First-principles data

1. monoclinic PbTi2O6 (lead titanium oxide) [#12]: r2SCAN meta-GGA lattice thermal conductivity along the most conductive direction at 300 K (BTE, r2SCAN) 7.17 W/(m K)
2. diopside (CaMgSi2O6) [C2/c]: r2SCAN meta-GGA lattice thermal conductivity along the most conductive direction at 300 K (BTE, r2SCAN) 10.58 W/(m K)
3. tetragonal ordered Mg0.25Hg0.75S [#121], temperature: 300: r2SCAN+rVV10 lattice thermal conductivity along the most conductive direction at 300 K (BTE, r2SCAN) 0.46 W/(m K), κ_L (avg., isotopically pure, 300 K, r2SCAN-BTE) 0.43 W/(m K), relative weight of four-phonon processes in the scattering of heat-conducting phonons at 300 K (r2SCAN Boltzmann transport) 53.6 %, r2SCAN BTE mean free path Λ_50 at 50% thermal conductivity accumulation at 300 K 3.0 nm, lattice contribution to the thermal conductivity along a at 300 K (Boltzmann transport, r2SCAN functional) 0.46 W/(m K), phonon thermal conductivity along b at 300 K from r²SCAN Boltzmann transport calculations 0.46 W/(m K)
4. AgCuMgSiTe4 [I-4]: r2SCAN+rVV10 lattice thermal conductivity along the most conductive direction at 300 K (BTE, r2SCAN) 2.48 W/(m K)